Calculated properties

At the HSE level, As on N's site next to Fe on Ga's site in wurtzite GaN in P63mc (charge 0, spin 5/2, about C3v symmetry, nucleus: Ga with 4 N at 1.96 to 1.97 Å, 5.62 Å from the atom with the most spin) (remark: the isotropic part lacks core polarization) shows a gallium-69 contact hyperfine constant of -2.93 MHz and a b(⁶⁹Ga) (axial hf term, A∥ = a + 2b) of 0.15 MHz.
At the r2SCAN on HSE06 geometries level, K_Ga in β-Ga2O3 (charge +1, spin 3/2, on the Ga site with 4 O at a mean 1.84 Å, about C1 symmetry, nucleus: Ga with 6 O at 1.88 to 2.11 Å, 5.07 Å from the atom with the most spin) (remark: a lower, rearranged state exists; the isotropic part lacks core polarization; in a test radical the isotropic part was over 25% off the all-electron value) shows a gallium-69 contact hyperfine constant of -29.2 MHz and a b(⁶⁹Ga) (axial hf term, A∥ = a + 2b) of -0.45 MHz.